{"compound": "InAlP2 (P-4m2) with Mg on 6.25% of the Al sites (6.8×10²⁰ cm⁻³)", "system": "ordered alloy, periodic array of neutral dopants, at the undoped r2SCAN lattice, no spin-orbit coupling", "method": "r²SCAN", "remark": "the same calculation in HSE06 missed its lab check", "optical (conductivity) effective mass of holes [m₀]": 0.681, "ħω_p [eV]": 1.17}
{"compound": "2H-WS2:V (P63/mmc, [V] = 5.7×10²⁰ cm⁻³, 3.12% of W sites)", "system": "bulk layered structure, periodically repeated neutral impurities, r2SCAN+rVV10 lattice of the pure host, spin-orbit coupling not included", "method": "HSE06 on r2SCAN+rVV10 geometries", "remark": "this method missed its lab check", "optical (conductivity) effective mass of holes [m₀]": 0.705, "ħω_p [eV]": 1.06}
{"compound": "InAlP2 (space group P-4m2) in which Zn replaces 6.25% of the Al atoms (6.8×10²⁰ cm⁻³)", "system": "ordered alloy, periodically repeated neutral dopants, lattice constants fixed at the undoped r2SCAN values, no SOC", "method": "HSE06 on r2SCAN geometries", "remark": "this method missed its lab check", "optical (conductivity) effective mass of holes [m₀]": 0.633, "ħω_p [eV]": 1.22}
{"compound": "AlSb (F-43m) with Mg on 3.12% of the Al sites (5.4×10²⁰ cm⁻³)", "system": "periodic array of neutral dopants, at the undoped r2SCAN+rVV10 lattice, no spin-orbit coupling", "method": "TASK on r2SCAN geometries", "remark": "the same calculation in HSE06 missed its lab check", "optical (conductivity) effective mass of holes [m₀]": 0.427, "ħω_p [eV]": 1.31}